Compound & System & Theory & Remark & Activation energy relative to the separately adsorbed reactants [eV] \\
\hline
the reaction Ru(dmbd)* + O* → Ru(CH3C(CH)C(CH2)CH3)* + OH* on Ru(10-11) & dmbd: 2,3-dimethylbutadiene & rev-vdW-DF2 & this method missed its lab check & 1.54 \\